Simulation summary

With PET-OMat-S+D3(BJ) (machine-learned potential), we obtain for rubidium hexabromotitanate(IV) (Fm3̄m, cubic) a longitudinal sound velocity v_l (polycrystalline) of 2.433 km/s, an aggregate shear-wave velocity V_S of 1.348 km/s and a Debye temperature (elastic) of 141.1 K. Calculations on Na₆TeSeH₂ (Fm3̄m, cubic) with GGA-PBEsol yield a longitudinal sound velocity v_l (polycrystalline) of 4.312 km/s, an aggregate shear-wave velocity V_S of 2.649 km/s and a Debye temperature (elastic) of 322.9 K. Calculations on Au₉CuAg₂ (Cmmm, orthorhombic) with GGA-PBEsol yield a longitudinal sound velocity v_l (polycrystalline) of 3.459 km/s, an aggregate shear-wave velocity V_S of 1.343 km/s and a Debye temperature (elastic) of 178.1 K. Calculations on W₃P₂N (R32, rhombohedral) with r2SCAN meta-GGA yield a longitudinal sound velocity v_l (polycrystalline) of 5.690 km/s, an aggregate shear-wave velocity V_S of 2.885 km/s and a Debye temperature (elastic) of 408.0 K. With GGA-PBEsol, we obtain for Sc₃HfZr₂Ru₃Ir₃ (Imm2, orthorhombic) a longitudinal sound velocity v_l (polycrystalline) of 5.193 km/s, an aggregate shear-wave velocity V_S of 2.760 km/s and a Debye temperature (elastic) of 360.6 K. Calculations on SrAuBi (F4̄3m, cubic) with SevenNet-l3i5 (machine-learned potential) yield a longitudinal sound velocity v_l (polycrystalline) of 2.413 km/s, an aggregate shear-wave velocity V_S of 0.674 km/s and a Debye temperature (elastic) of 72.92 K. Calculations on Zr₄CoRu₃Si₄ (P1̄, triclinic) with GGA-PBEsol (remark: doubtful: it relaxed to a cell whose proportions differ from the given one's by over 8%) yield a longitudinal sound velocity v_l (polycrystalline) of 6.567 km/s, an aggregate shear-wave velocity V_S of 3.589 km/s and a Debye temperature (elastic) of 477.7 K. With GGA-PBEsol, we obtain for Sc2Co3In (P63/mmc) a longitudinal sound velocity v_l (polycrystalline) of 4.962 km/s, an aggregate shear-wave velocity V_S of 2.254 km/s and a Debye temperature (elastic) of 306.7 K. With AM05, we obtain for CsRbPdH₄ (I4̄m2, tetragonal) a longitudinal sound velocity v_l (polycrystalline) of 2.361 km/s, an aggregate shear-wave velocity V_S of 1.252 km/s and a Debye temperature (elastic) of 145.6 K. Calculations on Li₂AgAsSeS₃ (Cm, monoclinic) with GGA-PBEsol yield a longitudinal sound velocity v_l (polycrystalline) of 3.910 km/s, an aggregate shear-wave velocity V_S of 1.844 km/s and a Debye temperature (elastic) of 223.9 K. Calculations on Fe₂GeO₅ (Cmcm, orthorhombic) with GGA-PBEsol yield a longitudinal sound velocity v_l (polycrystalline) of 6.559 km/s, an aggregate shear-wave velocity V_S of 3.571 km/s and a Debye temperature (elastic) of 536.4 K. With SevenNet-0 (machine-learned potential), we obtain for In2Al4AsPSb4 (Cm) a longitudinal sound velocity v_l (polycrystalline) of 4.008 km/s, an aggregate shear-wave velocity V_S of 1.958 km/s and a Debye temperature (elastic) of 212.7 K. With GGA-PBEsol, we obtain for GaAl₄P₂Sb₃ (Cm, monoclinic) a longitudinal sound velocity v_l (polycrystalline) of 5.269 km/s, an aggregate shear-wave velocity V_S of 2.956 km/s and a Debye temperature (elastic) of 334.1 K. Calculations on Co3NiCu2 (Pm) with GGA-PBEsol yield a longitudinal sound velocity v_l (polycrystalline) of 5.898 km/s, an aggregate shear-wave velocity V_S of 3.067 km/s and a Debye temperature (elastic) of 463.1 K. With GGA-PBEsol, we obtain for AlGaPSb (Pm, monoclinic) a longitudinal sound velocity v_l (polycrystalline) of 5.116 km/s, an aggregate shear-wave velocity V_S of 2.868 km/s and a Debye temperature (elastic) of 328.5 K. Calculations on zinc-blende AlP (F-43m) with GGA-PBEsol yield a longitudinal sound velocity v_l (polycrystalline) of 7.934 km/s, an aggregate shear-wave velocity V_S of 4.413 km/s and a Debye temperature (elastic) of 534.9 K. When AlP (F-43m) is measured, the Debye temperature is 687 K (300 K). Calculations on Rh₆SnPb (Cmmm, orthorhombic) with HSE06 hybrid DFT yield a longitudinal sound velocity v_l (polycrystalline) of 4.941 km/s, an aggregate shear-wave velocity V_S of 2.344 km/s and a Debye temperature (elastic) of 316.6 K. Calculations on Ti8CuNi2Pt (I4/mmm) with GGA-PBEsol yield a longitudinal sound velocity v_l (polycrystalline) of 5.792 km/s, an aggregate shear-wave velocity V_S of 2.974 km/s and a Debye temperature (elastic) of 405.1 K. Calculations on Ta₈PdPt (P1̄, triclinic) with GGA-PBEsol yield a longitudinal sound velocity v_l (polycrystalline) of 4.346 km/s, an aggregate shear-wave velocity V_S of 2.099 km/s and a Debye temperature (elastic) of 272.8 K. With GGA-PBEsol, we obtain for CsKMg₂SbAs (Imm2, orthorhombic) a longitudinal sound velocity v_l (polycrystalline) of 3.161 km/s, an aggregate shear-wave velocity V_S of 1.867 km/s and a Debye temperature (elastic) of 194.9 K. Calculations on TiMnRuAl (F-43m) with PET-OMat-S (machine-learned potential) yield a longitudinal sound velocity v_l (polycrystalline) of 6.532 km/s, an aggregate shear-wave velocity V_S of 3.582 km/s and a Debye temperature (elastic) of 496.6 K. With r2SCAN meta-GGA, we obtain for Ga₄AlBAs₄Sb₂ (Cm, monoclinic) a longitudinal sound velocity v_l (polycrystalline) of 5.119 km/s, an aggregate shear-wave velocity V_S of 3.047 km/s and a Debye temperature (elastic) of 353.5 K. With r2SCAN meta-GGA, we obtain for Cr2Co3Ir3 (Fmmm) (remark: doubtful) a longitudinal sound velocity v_l (polycrystalline) of 5.497 km/s, an aggregate shear-wave velocity V_S of 3.200 km/s and a Debye temperature (elastic) of 452.2 K. With GGA-PBEsol, we obtain for HfTiRh₂Si₂ (Pmn2₁, orthorhombic) a longitudinal sound velocity v_l (polycrystalline) of 6.098 km/s, an aggregate shear-wave velocity V_S of 3.342 km/s and a Debye temperature (elastic) of 452.1 K. With GGA-PBEsol, we obtain for Sc6Co3AsP2 (C2) a longitudinal sound velocity v_l (polycrystalline) of 6.275 km/s, an aggregate shear-wave velocity V_S of 3.488 km/s and a Debye temperature (elastic) of 456.4 K. With SevenNet-0 (machine-learned potential), we obtain for CaY₂O₄ (Fd3̄m, cubic) a longitudinal sound velocity v_l (polycrystalline) of 6.337 km/s, an aggregate shear-wave velocity V_S of 3.217 km/s and a Debye temperature (elastic) of 424.3 K. Calculations on Mo₃W₃Si₂ (R32, rhombohedral) with HSE06 hybrid DFT yield a longitudinal sound velocity v_l (polycrystalline) of 6.245 km/s, an aggregate shear-wave velocity V_S of 3.476 km/s and a Debye temperature (elastic) of 472.3 K. Calculations on ScTaAu₈ (P4/m, tetragonal) with GGA-PBEsol yield a longitudinal sound velocity v_l (polycrystalline) of 3.692 km/s, an aggregate shear-wave velocity V_S of 1.655 km/s and a Debye temperature (elastic) of 216.1 K. Calculations on Zn4TeSSe2 (Pm) with GGA-PBEsol yield a longitudinal sound velocity v_l (polycrystalline) of 4.348 km/s, an aggregate shear-wave velocity V_S of 2.295 km/s and a Debye temperature (elastic) of 268.9 K. With PET-OMat-S (machine-learned potential), we obtain for Y4Sb3Bi (Pm-3m) a longitudinal sound velocity v_l (polycrystalline) of 3.880 km/s, an aggregate shear-wave velocity V_S of 2.173 km/s and a Debye temperature (elastic) of 230.8 K. With GGA-PBEsol, we obtain for Pt2Pd2Ni5 (C2/m) a longitudinal sound velocity v_l (polycrystalline) of 5.130 km/s, an aggregate shear-wave velocity V_S of 2.588 km/s and a Debye temperature (elastic) of 372.5 K. Calculations on Sc₆GeTe₂S₃ (C2, monoclinic) with GGA-PBEsol yield a longitudinal sound velocity v_l (polycrystalline) of 5.609 km/s, an aggregate shear-wave velocity V_S of 3.197 km/s and a Debye temperature (elastic) of 389.3 K.